Computed values

When an adsorbed Ti atom on the Al-terminated Al₃Ti(110) surface precovered with 5.7 Al(CH₃)/nm² (1.4 nm² cell) is calculated with RPBE//rev-vdW-DF2 (remark: the same calculation in rev-vdW-DF2 missed its lab check on clean surfaces; the layer rearranges into a lower form than its reference; the search may have missed a lower arrangement of the layer), the E_f vs. bulk Ti is -0.13 eV and the ΔE_ads relative to the clean surface (positive = weaker adsorption) is -0.81 eV. When the C–Si complex (C_O–Si_Hf) in HfO₂ in Pca2₁ (charge +1, spin 1/2, on the O site with 4 Hf at a mean 2.18 Å, about C1 symmetry, nucleus: O with 1 C at 1.43 Å and 3 Hf at 2.13 to 2.36 Å, 1.43 Å from the atom with the most spin) is calculated with PBEsol on HSE06 geometries (remark: the electron may be partly the host's own), the ¹⁷O A_iso is -2.64 MHz, the anisotropic ¹⁷O hyperfine coupling constant b (A∥ = a + 2b) is -15.3 MHz, the nuclear quadrupole coupling constant of ¹⁷O is -6.93 MHz and the Voronoi spin population of the atom is 0.094 electrons. We ran r2SCAN on Br trapped at a vacancy of Ni in Ni3Si in Pm-3m (Br next to 11 Ni and 1 Si, one Si atom moved from its own site to a site of Ni) (remark: rough, from a coarse k-mesh) and found that its trace of the relaxation volume tensor is 10.7 Å³. When the gas-phase ligand exchange MoO2F2 + TiCl4 → MoO2ClF + TiCl3F is calculated with ωB97M-V//ωB97X-D3(BJ) (remark: not checked against measurements), the ΔH_rxn at 298 K is -25.1 kJ mol⁻¹, the ΔG_rxn (100 °C, 1 bar) is -32.0 kJ mol⁻¹, the ΔG_rxn (200 °C, 1 bar) is -33.9 kJ mol⁻¹, the ΔG_rxn (300 °C, 1 bar) is -35.9 kJ mol⁻¹ and the ΔG_rxn (400 °C, 1 bar) is -38.0 kJ mol⁻¹. When the reaction N-Zr(C5H5)(NMe2)2* + N2H4 → N-Zr(C5H5)(NMe2)(NHNH2)* + HNMe2 (co-reactant's ligand exchange; following N-H* + ZrCp(NMe2)3 → N-Zr(C5H5)(NMe2)2* + HNMe2; the grafted Zr is bonded to one NH of the surface) on (0001)-oriented beta-Si₃N₄ with surface concentrations of 6.0 NH₂/nm2 and 6.0 NH/nm2 (1.50 nm² cell) is calculated with rev-vdW-DF2//r²SCAN+rVV10 (remark: r2SCAN+rVV10 missed its lab check on barriers), the reaction barrier with respect to the adsorbed initial state is 0.81 eV, the barrier height measured from the separated reactants is 0.34 eV, the Ea,rev (from adsorbed products) is 0.40 eV and the overall barrier for reaction and desorption, taken as the largest uphill energy difference from any earlier to any later state is 0.81 eV. We ran HSE06 on r²SCAN geometries on Si on As's site at the As core of the Lomer edge dislocation in GaAs in F-43m (Burgers vector 1/2⟨110⟩, line along ⟨110⟩, glide plane (001), core structure: 5/7 ring, one defect per 16.0 Å of line) (remark: not checked against measurements; the crystal between the cell's cores is strongly sheared) and found that its thermodynamically stable defect charge state at the core, EF at 47% of the band gap above the VBM is -1 e and its equilibrium charge state q in the bulk for EF = E_VBM + 47% of Eg is -1 e. We ran r2SCAN on an extra He atom in amorphous Ru50Ta50 (in one cell, at the highest saddle of the easiest endless path, with nearby atoms Ta 1.81, Ta 2.08, Ru 2.27 Å away) (remark: a learned potential made the glass; no mode is imaginary here, as the unstable one also moves the host) and found that its ω_min of the three He vibrational modes in the frozen-host approximation is 349 1/cm, its vibrational wavenumber of He in the frozen host (intermediate of three modes) is 502 1/cm and its vibration frequency of the stiffest of the three helium modes in a static host is 817 1/cm. When NiSi2 in Fm-3m (fluorite-type structure, in tension along [111], other stresses relaxed) is calculated with r2SCAN (remark: not checked against measurements; approximate; only a few wavevectors were tested), the critical true stress σc (phonon instability occurs first) is 26.5 GPa and the tensile ε_eng at instability onset is 27.2 %. We ran r²SCAN on HSE06 geometries on the vacancy–Li complex (V_Si–Liᵢ) in Si (charge +1, spin 1, about C3v symmetry) (remark: such values missed their lab check; not corrected for spin contamination) and found that its spin-spin dipolar zero-field splitting parameter D is 1267 MHz and its absolute value of the rhombic ZFS parameter E (spin-spin part) is 0.00 MHz. We ran rev-vdW-DF2 on CH₃OH on the (110) surface of molybdenum precovered with 7.1 CO species per nm² (1.12 nm² cell) and found that its q_Bader(ads) is 0.07 e, its change in surface work function after adsorption is -0.59 eV and its wavenumber of the stiffest harmonic adsorbate mode is 3108 1/cm. When the reaction Ni(CH2CHCH2)(Cp)* → Ni(Cp)* + CH2CHCH2* on Ni-terminated δ-Ni2Si(100) (axes b < a < c) precovered with 2.9 N(CH3)2 per nm² (1.05 nm² cell) is calculated with optB88-vdW//rev-vdW-DF2 (remark: the same calculation in rev-vdW-DF2 missed its lab check on clean surfaces' barriers; the surface itself rearranges; the layer rearranges into a higher form than its reference, and a lower one may exist), the ETS relative to the gas-phase reactant is -0.64 eV. We ran optB88-vdW//rev-vdW-DF2 on Si2H6 adsorbed on Ni/Si-terminated NiSi(010) (axes b < a < c) (remark: the same calculation in rev-vdW-DF2 missed its lab check on binding energies; an adsorbate has partly split) and found that its free energy of adsorption with harmonic vibrational contributions at 200 °C and 10 Pa is -0.06 eV, its free energy of adsorption with harmonic vibrational contributions at 300 °C and 10 Pa is 0.21 eV and its free energy of adsorption with harmonic vibrational contributions at 400 °C and 10 Pa is 0.48 eV.